First-principles data

* Ba2TiS3Se(010) slab in Immm, 12.2 Å thick film: SG4 ionisation energy 4.28 eV
* Nb3Au2 in I4/mmm, Mo substituting for Au (Mo_Au), substitution level 1/10: optB88-vdW density of electronic states g(E) within roughly 0.4 eV on either side of the Fermi level 0.759 states/eV per atom
* InGaAl2P4(100) slab in I-42m, 13.9 Å thick film: r²SCAN+rVV10 surface formation energy 1.38 J/m^2
* GaAlB2P4 in Cm: HSE06 hybrid DFT electron effective mass m* 0.36 mₑ
* baddeleyite-type titania, Sc substituting for Ti (Sc_Ti), substitution level 1/8: TM computed widest band gap in the vicinity of the Fermi level 2.538 eV, computed gap between the highest occupied and lowest unoccupied levels 0.000 eV [measured: undoped TiO2 (phase not stated): band gap = 3.0 eV (298 K)]
* HfZrTi2S8, Sb substituting for Ti in a sheet, 1 in 6: optB88-vdW (remark: doubtful: it includes the strain energy of another functional's geometry) energy of substitution 4.43 eV
* Mg5Pt3(101) slab in I4/mcm, 11.7 Å thick film: HISS electron work function 3.65 eV
* HfNb11 in Cmmm, (010) surface, 20.9 Å film: HSE06 hybrid DFT computed energy band gap 0.00 eV
* Al6P3AsSb2 in Pm, neutral P vacancy defect (Vac_P) (site 1 of 3), simulation box of 24 atoms: HSE06 hybrid DFT computed gap between the highest occupied and lowest unoccupied levels 0.000 eV
* ZrPt2Se4Te2 in Cm, 2D sheet, number of layers: 1: HSE06+D3(BJ) (remark: doubtful: it includes the strain energy of another functional's geometry) ΔH_f -0.53 eV/atom
* GeSiC in I-4m2: r2SCAN meta-GGA density of electronic states g(E) within roughly 0.4 eV on either side of the Fermi level 0.109 states/eV per atom
* Fr2ZnTe2 in C2/c, I substituting for Te (I_Te), substitution level 1/12: DFT-LDA computed widest band gap in the vicinity of the Fermi level 1.388 eV, computed gap between the highest occupied and lowest unoccupied levels 0.000 eV
* Zr2Nb2C3 in R3m, neutral C self-interstitial (C_i), simulation box of 28 atoms: r2SCAN meta-GGA maximum displacement of a host atom from its unrelaxed position 0.077 Å
* ScHfPd6 in P4/mmm, Cd substituting for Pd (Cd_Pd) (next to 4 Hf and 8 Pd), substitution level 1/24: r²SCAN+rVV10 (remark: doubtful) energy of substitution 0.78 eV
* W2V2S5Se3 in P3m1: PBEsol+DMFT largest screened d-shell local moment in the paramagnetic phase 0.577 μ_B, max. instantaneous d moment 1.857 μ_B
* CsVSSe2(010) slab in P-1, 13.1 Å thick film: GGA-PBEsol electron work function 3.34 eV